Simulation summary

We ran r²SCAN+rVV10 on tetragonal (P42/nmc) Hf0.5Zr0.5O2 with Tm on 12.5% of the cation sites and compensating vacancies on 3.12% of the O sites (stress-free, one quasi-random Hf14Zr14Tm4O62 cell) and found that its average QTAIM atomic charge of Tm is 2.23 e, its average QTAIM atomic charge of Hf is 2.74 e, its average QTAIM atomic charge of Zr is 2.69 e and its average QTAIM atomic charge of O is -1.37 e.